DFT results

According to r2SCAN+rVV10, Se incorporated on the Sb sublattice (Se_Sb) (site 2 of 3) in ordered InAs0.4Sb0.6 (Cm) (1-in-9 replacement) (remark: doubtful) has a substitutional energy of -0.52 eV. At the PET-OMAD-S (machine-learned potential) level, As incorporated on the Ge sublattice (As_Ge) in Ni2BaGe (P63/mmc) (1-in-8 replacement) shows a substitutional energy of -0.39 eV.